DFT results

Compound & Case & Method & Remark & Result \\
\hline
hexagonal La$_{2}$O$_{3}$ & Zn replacing La (Zn$_{\mathrm{La}}$), Q = -2, S = 1/2, point group ~Cs & r2SCAN on HSE06 geometries & this charge is never the stable one & N↑ − N↓ summed over all La atoms 0.16 electrons; N↑ − N↓ summed over all O atoms 0.37 electrons; N↑ − N↓ summed over all Zn atoms 0.47 electrons \\
m-ZrO$_{2}$ & complex of Ta replacing Zr and La replacing Zr (Ta$_{\mathrm{Zr}}$–La$_{\mathrm{Zr}}$), defect charge -1, electron spin 1/2, point symmetry ~C1 & HSE & - & N↑ − N↓ summed over all La atoms 0.00 electrons; N↑ − N↓ summed over all O atoms 0.25 electrons; N↑ − N↓ summed over all Ta atoms 0.64 electrons; N↑ − N↓ summed over all Zr atoms 0.11 electrons \\